Simulation summary

| formula | symmetry | functional | computed E_g [eV] |
|---|---|---|---|
| Y3ZrN4 | Cmmm | r2SCAN-L | 0.00 |
| MgZn6In | P-6m2 | HSE | 0.00 |